Calculated properties

## W2Si3C5 (Imm2), +3% uniaxial strain along [010]
DFT (r2SCAN) results
remark: doubtful: the cells may differ in a second way, such as a distortion that only some of them made, so their differences needn't come from the stated change
cell volume per atom: 11.4 Å3/atom

## chalcopyrite CdSiAs2 (I-42d), -2% uniaxial strain along [001]
DFT (PBEsol) results
directional harmonic mean hole mass ⟨1/m$_{h}$*⟩⁻¹: 0.103 m_e
E$_{strain}$: 1.445 meV atom⁻¹
uniaxial stress (+ tensile, − compressive): -0.924 GPa